r2SCAN+U gives V6O7F5 (P1) an average electron effective mass of 6.20 m₀.
r2SCAN+U+rVV10 predicts that SrMn$_{3}$Br$_{8}$ (R-3m) has an electron occupation of the 3d subshell per manganese atom of 5.2, an occupied Mn 3d band centre relative to the VBM of -3.17 eV, an electron occupation of the 4p subshell per bromine atom of 5.6 and an occupied Br 4p band centre relative to the VBM of -1.85 eV.